According to GGA-PBEsol, SnTiHf in P-62m has a volume of 20 A^3/atom. According to PET-OMat-S (machine-learned potential), VTa2O6 in P-31m (remark: without LO-TO splitting) has a highest phonon wavenumber at q = 0 (without LO–TO splitting) of 699 cm⁻¹. According to HISS, Ca4Nb4SnGe3 in Amm2 has a calculated electronic band gap of 0.0 eV. According to MACE-MPA-0 (machine-learned potential), the (010) surface plane of NbTbO4 in C2/c (t_film = 11.0 Å) has a surface energy γ of 1.0 J/m^2. At the TM level, the (101) surface plane of Au3TiMg2 in P4/mmm (t_film = 6.0 Å) shows a work function Φ of 3.9 eV. According to GGA-PBEsol, the (010) surface of EuCl2 in Pnma (4.4 Å film) has an ionization potential of 3.6 eV. According to HSE06 hybrid DFT, the (010) surface plane of TiTa3C3Si in Cm (t_film = 6.1 Å) (remark: doubtful: it includes the strain energy of another functional's geometry) has a surface energy γ of 2.7 J/m^2. At the DFT-LDA level, the (110) surface plane of PdMoV2 in P4/mmm (t_film = 10.8 Å) (remark: doubtful: it includes the strain energy of another functional's geometry) shows a surface energy γ of 2.5 J/m^2. According to HSE06 hybrid DFT, a neutral Ga vacancy defect (next to 6 Ga and 6 Ti) in GaNbTiC in P-6m2 (32-atom supercell) has an electronic DOS in a window of about ±0.4 eV centered on the Fermi energy of 0.303 states/eV per atom. According to PBE0, ScTaO4 in P21 has a calculated largest eigenvalue gap in the neighborhood of the Fermi level of 5.426 eV and a calculated occupied-unoccupied gap of 5.426 eV. According to rMS-RPBEl, the (110) surface of TiCrMnAl in F-43m (6.3 Å film) (remark: doubtful) has an electronic DOS in a window of about ±0.2 eV centered on the Fermi energy of 0.751 states/eV per atom, a spin polarization P close to the Fermi level of -24.16 % and a highest spin magnetic moment among all atomic sites of 3.449 μ_B. At the r²SCAN+SOC level, a substitutional I impurity at the Se site (site 1 of 2) in TaSe2 in Cm (substitution level 1/24) shows an electronic DOS in a window of about ±0.4 eV centered on the Fermi energy of 0.482 states/eV per atom.